With r²SCAN+U, we obtain for Ba$_2$Fe$_2$Ti$_4$O$_{13}$ [C2/m, No. 12] (at a temperature of 600 K) an a-axis lattice thermal conductivity of 1.9 W/m·K, a lattice thermal conductivity along the b axis of 2.9 W/m·K and a κ$_L$,c of 2.3 W/m·K.
With r²SCAN+rVV10, we obtain for Cd4SeS3 [R3m] (at 300 K) a lattice thermal conductivity κ$_L$ of 6.0 W/m·K, a κ$_L$ (isotopically pure) of 6.2 W/m·K, a lattice thermal conductivity at a grain size of 100 nm of 3.4 W/m·K, a lattice component of thermal diffusivity of 4.0 mm²/s, a ρc_v of 1.50 MJ/(m³ K) and an anharmonic phonon linewidth as a percentage of phonon frequency (weighted by heat capacity) of 1.4.
With r²SCAN+rVV10, we obtain for MoTeSe [R3m, No. 160] (at a temperature of 300 K) an a-axis lattice thermal conductivity of 32 W/m·K, a lattice thermal conductivity along the b axis of 32 W/m·K and a κ$_L$,c of 2.3 W/m·K.
With r²SCAN, we obtain for Ta3Si [P42/n] (at 600 K) (remark: metallic, and in good metals electrons carry most of the heat; by PBEsol, their part is 5.5 W/(m K) at 300 K; the lattice part leaves out scattering by electrons, so may be too high) a lattice thermal conductivity κ$_L$ of 5.5 W/m·K, a κ$_L$ (isotopically pure) of 5.5 W/m·K, a lattice thermal conductivity at a grain size of 100 nm of 3.8 W/m·K, a lattice component of thermal diffusivity of 2.3 mm²/s, a ρc_v of 2.41 MJ/(m³ K) and an anharmonic phonon linewidth as a percentage of phonon frequency (weighted by heat capacity) of 0.46.
With r²SCAN, we obtain for Ca$_2$YSbO$_6$ [R$\bar{3}$, No. 148] (at a temperature of 300 K) an a-axis lattice thermal conductivity of 4.3 W/m·K, a lattice thermal conductivity along the b axis of 4.3 W/m·K and a κ$_L$,c of 3.6 W/m·K.
Calculations on Na$_2$LiIrO$_4$ [P2/m, No. 10] (at a temperature of 600 K) with r²SCAN yield an a-axis lattice thermal conductivity of 2.0 W/m·K, a lattice thermal conductivity along the b axis of 6.0 W/m·K and a κ$_L$,c of 2.3 W/m·K.
Calculations on BaAl$_2$SiS$_6$ [P1, No. 1] (at a temperature of 600 K) with r²SCAN yield a lattice thermal conductivity κ$_L$ of 0.75 W/m·K, a κ$_L$ (isotopically pure) of 0.76 W/m·K, a lattice thermal conductivity at a grain size of 100 nm of 0.69 W/m·K, a lattice component of thermal diffusivity of 0.44 mm²/s, a ρc_v of 1.71 MJ/(m³ K) and an anharmonic phonon linewidth as a percentage of phonon frequency (weighted by heat capacity) of 4.9.
With r²SCAN, we obtain for GaAl7O12 [R-3] (at 300 K) a lattice thermal conductivity κ$_L$ of 19 W/m·K, a κ$_L$ (isotopically pure) of 19 W/m·K, a lattice thermal conductivity at a grain size of 100 nm of 9.8 W/m·K, a lattice component of thermal diffusivity of 6.2 mm²/s, a ρc_v of 3.10 MJ/(m³ K) and an anharmonic phonon linewidth as a percentage of phonon frequency (weighted by heat capacity) of 0.88.